Computed values

PET-OMat-S (machine-learned potential) run on TiP-type HfP, S_P (site 2 of 2), 1 in 16 finished: energy of substitution = 0.1 eV
r²SCAN run on BaPbHf₂O₆ (Pmm2), neutral Baᵢ, 30-atom cell, from the pure elements (remark: doubtful: it includes the strain energy of another functional's geometry) finished: ΔEf = 1.6 eV